r2SCAN+rVV10 run on clean CoSi2(111) with the surface stacking sequence Si/Co/Si, surface Si atom (bonded to 3 Co and 2 Si, and to Cl of the adsorbate; level with the adsorbate-free surface's top heavy atom) beside reacted GeCl4 (split into Cl3Ge (on Co and Si) and Cl (on Co and Si)), adsorption density 0.91 nm⁻² (remark: other products may be lower) finished: smallest bond length d(Si–Co) = 2.25 angstrom, largest bonded Si–Co distance = 2.30 angstrom, Si-Si bond length (min) = 2.53 angstrom, d_max(Si–Si) = 2.58 angstrom, Si–Cl bond length to the adsorbate = 2.22 angstrom
PBE0-D3(BJ) run on gas-phase reaction Zn(vinyl)Cl → ZnHCl + C2H2 (remark: not checked against measurements) finished: ΔH‡_298K for a single step = 258.4 kJ mol⁻¹, molar entropy of activation for one step at 298 K and 1 bar = 0 J/(mol K)
DFT-r2SCAN run on C (Fd-3m, no. 227), (111) cleavage through a layer of interstitial H, 18.24 H atoms/nm² (1 per primitive in-plane cell), charge-neutral supercell, cleaved between atomic layers 1.54 Å apart (remark: not checked against measurements; the electronic state may change as the cut opens; the guests by themselves already part the crystal) finished: maximum traction under rigid separation = 0.95 GPa, relative change in peak traction with respect to the pure crystal = -99.1 %
r2SCAN + T-matrix and Boltzmann transport run on Ge-I, substitutional Zr impurity, charge state 0, optimized geometry with off-center Zr, 1E20 defects/cc (remark: this method missed its lab check) finished: κL reduction at 300 K = 53 %, increase in thermal resistivity at 300 K = 18 m K/kW
r2SCAN+rVV10 run on a-BN with sp² hybridization, reaction B-N + NH3 → B-NH2 + H-N of one molecule with one B-N bond, product of attack at the B of one BN3 unit, on a typical 1.5 Å bond whose leaving N was shared by 3 B at 114° and 115° to it (remark: the glass is a bond-switching model; other bonds change too) finished: B–N distance (attacked atom to leaving atom) = 3.07 angstrom, B–N_mol distance at the attacked B = 1.47 angstrom, distance d(N–H) between the molecule's N and the H being transferred = 3.32 angstrom, leaving N–transferred H separation = 1.02 angstrom
DFT-r2SCAN run on NiAl (Pm-3m), in tension along [100], other stresses relaxed finished: dilatation at 30% applied strain in tension = 6.3 %, dilatation at 32.5% applied strain in tension = 7.5 %, dilatation at 35% applied strain in tension = 8.9 %, dilatation at 37.5% applied strain in tension = 10.3 %
PBE0-D3(BJ) run on gas-phase reaction La(iPr)3 → LaH(iPr)2 + propene (remark: not checked against measurements) finished: ΔH_rxn at 298 K = 119.6 kJ mol⁻¹, reaction entropy ΔSr (298 K, 1 bar) = 180 J/(mol K)
DFT-HSE06 run on zincblende BP, Cr interstitial defect (remark: a lower state may be missing; this method missed its lab check on levels) finished: E_ZPL (electron capture, initial charge +1) = 1.18 eV, structural relaxation energy after a defect of charge +1 captures an electron = 0.10 eV, mean phonon energy ħω for electron capture at q = +1 = 58 meV, lower limit on the Huang–Rhys factor for electron capture by a center of charge +1 = 1.7, classical barrier height Eb for radiationless electron capture at defect charge +1 = 3.06 eV, vertical emission energy for radiative electron capture by the +1 state = 1.09 eV
harmonic transition-state theory on optB88-vdW//rev-vdW-DF2 run on the reaction CH2C(C)CH* → CH2CC* + CH* on Ru(10-11) (remark: the same calculation in rev-vdW-DF2 missed its lab check on barriers) finished: log10 of the forward rate constant in s⁻¹ at 200 °C = 6.4, log10 of the forward rate constant in s⁻¹ at 300 °C = 7.6, log10 of the forward rate constant in s⁻¹ at 400 °C = 8.5, log10 kb (s⁻¹ per site, unit coverages) at 300 °C = -0.3
DFT-r2SCAN run on Cu (fcc) sigma-9 (221)[1-10] symmetric tilt boundary containing Sb, 1 solute atom per 0.77 nm² (remark: this method missed its lab check) finished: min E_seg vs. substitutional solute in bulk Cu (E_seg < 0: segregation favored) = -0.39 eV
transition-state theory on ωB97M-V//r2SCAN+rVV10 run on amorphous Si3N4, surface groups: 4.3 NH2/nm² + 4.3 NH/nm², HfCl4 adsorbed on a full inhibitor layer of butylamine (bound by BuNH2 → C4H11N*; 1.7 per nm²), less one molecule per cell,, lateral cell area 1.16 nm², under 10 Pa of gas (remark: not checked against measurements; one patch of a glass that a learned potential made; the slab has a lower form; with estimated vibrations) finished: log10 θ_mol,eq (fractional, non-reactive) at 250 °C = 0.0
DFT-PBEsol run on TiSi2 (titanium silicide) (Fddd, no. 70), Sb-on-Ti substitution, cell axes in order of increasing length a, b, c (remark: not checked against measurements) finished: ΔEf relative to the most stable Sb site (Ti-rich limit set by E_f = 0 for a native defect) = 5.12 eV, ΔEf relative to the most stable Sb site (Si-rich limit set by E_f = 0 for a native defect) = 0.00 eV, formation energy above that of the most favorable Sb site, for chemical potentials at the middle of their allowed range = 2.47 eV